RbZnInCl6 in P312 by PBEsol+D3 -> elastic stiffness constant C33 15.45 GPa, elastic stiffness constant C44 8.78 GPa, Hill-averaged Poisson ratio 0.339, longitudinal sound velocity vl (polycrystalline) 3.044 km s⁻¹, vt (polycrystal) 1.502 km s⁻¹, Debye temperature from elastic wave velocities 164.8 K